Calculated properties

DFT-r2SCAN predicts that As on Hf's site in monoclinic HfO2 [P21/c] (net spin 0 μB at charge -3 and 1 μB at charge -4) (remark: one charge is never the lowest (negative U); the same atoms are lower as another defect; a lower electronic state was found; it has rearranged away from the named sites; other motions may carry the capture; one vibration describes it poorly; one charge would lose its carrier to a band; the host also self-traps holes; from an extrapolated curve; such barriers missed their lab check, and real ones can be far lower) has a Marcus barrier for hole capture in charge state -4 of 0.31 eV.